crystal; space group; system; functional; result
orthorhombic As2Cd; #33; carriers: holes; PBEsol, with HSE06's band energies; "weighted hole mobility, the mobility times the density-of-states mass to the power 3/2 190 cm²/(V s); momentum relaxation time of holes 21 fs; size of the Seebeck coefficient with 10¹⁸ holes per cm³, by that model 540 μV/K; holes' density-of-states mass on HSE06's bands 2.41 mₑ"
rhombohedral Be5CdSe6; #146; -; PBEsol, with HSE06's band energies; "weighted hole mobility, the mobility times the density-of-states mass to the power 3/2 66 cm²/(V s); hole mobility in the basal plane, where the crystal is tetragonal, trigonal or hexagonal 170 cm²/(V s)"